At the r2SCAN level, a neutral Si vacancy defect (Vac_Si) (next to 3 Pd, 2 Pt, 5 Si and 3 Ti) in Ti₃Pt₂Pd₃Si₈ (space group Pm, No. 6) (supercell of 32 atoms) shows a N(E) within ~0.4 eV of E_F of 0.460 states/eV per atom.
At the PBE level, NbMoPd2Si2 (space group Pmn21) shows a N(E) within ~0.4 eV of E_F of 0.578 states/eV per atom.